With vdW-DF3-opt2, we obtain for the (100) surface of BaAg₂GaSn (space group P4/nmm) (11.8 Å thick film) a D(E) averaged from about 0.2 eV below to about 0.2 eV above EF of 0.600 states/eV per atom.

With r²SCAN-L, we obtain for an antimony-for-tungsten substitution (site 1 of 2) in NbW₃Se₈ (space group Imm2) (site fraction 1/6) (remark: doubtful: it includes the strain energy of another functional's geometry) a ΔE_sub of 3.31 eV.

With MACE-MPA-0 (machine-learned potential), we obtain for the (101̄0) surface of YNi₂Ge (space group P6₃/mmc) (3.5 Å thick film) a surface energy σ of 1.74 J/m².

With HISS, we obtain for a (100) thin film of dicobalt germanide (~7 Å thick, outermost Co replaced by Ni) (remark: doubtful: the run may have ended in a false, metastable or unconverged electronic or spin state) a work function φ of 4.59 eV.

Calculations on the (111) surface of nickel (12.0 Å thick film) with DFT (PBEsol) yield a magnetic moment of 0.65 μ_B/atom.

With DFT (r2SCAN), we obtain for an iodine-for-tellurium substitution (site 1 of 2) in mitrofanovite Pt₃Te₄ (site fraction 1/16) a D(E) averaged from about 0.4 eV below to about 0.4 eV above EF of 0.339 states/eV per atom.

Calculations on a (10-10) film of GdLa2O3 (about 9 Å thick (on the ordered crystal's own axes), with Y for the outermost La) with HSEsol yield a calculated band gap of 0.00 eV.

Calculations on a neutral vacancy on the selenium sublattice (next to 2 Bi and 1 In) in Bi₂InSe₄I (space group C2/m) (simulation box of 24 atoms) with DFT (PBEsol) yield a calculated largest eigenvalue gap in the neighborhood of the Fermi level of 0.714 eV and a calculated HOMO-LUMO energy gap ΔEHL of 0.714 eV.

Calculations on a rhodium-for-cobalt substitution (site 2 of 2) in CaCo₂P₂ (space group P3₂21) (site fraction 1/12) with DFT (PBEsol) yield a ΔE_sub of -0.17 eV.

With DFT (PBEsol), we obtain for NaLi₃O₄ (space group C2/m) a ρ of 2.361 g/cm^3, a mean nearest-neighbour (NN) spacing of 1.794 angstrom, a unit-cell parameter a of 16.16 angstrom, a lattice constant b of 3.118 angstrom, a cell length c of 6.485 angstrom and a conventional unit-cell parameter β of 111.8 °.

With DFT (r2SCAN), we obtain for a germanium-for-phosphorus substitution (site 2 of 2) in Cu₃P₂O₈ (space group R3) (site fraction 1/4) (remark: not the ground state) a unit-cell parameter a of 7.950 angstrom, a cell length c of 8.316 angstrom, an average distance from the impurity site to the 4 nearest atoms of 1.804 angstrom and a change in cell volume per atom of -1.415 %.

With rVV10, we obtain for a vanadium-for-tin substitution in HfZr₂SnSe₈ (space group P3̄m1) (site fraction 1/4) (remark: doubtful: the moment doesn't fit the electron count, so bands are partly filled on this k-mesh) a M_tot per cell of 1.222 μB and a maximum local spin moment of 1.032 μB.